Computed values

Within GFN1-xTB (tight binding), Sn3Si [Pmma] is found to have a volume of 30.6 Å³ per atom.

Rh7Au [Fm-3m] was studied in DFT (r2SCAN), where its volume equals 14.2 Å³ per atom.